With r2SCAN, we obtain for NiBa₃O₄ [Cmcm, #63] an atomic volume of 18.5 Å^3/atom. Calculations on BiAlO3 [I4/m] with r2SCAN+rVV10 yield a shear modulus of elasticity of 64 GPa and an elastic modulus (E) of 156 GPa.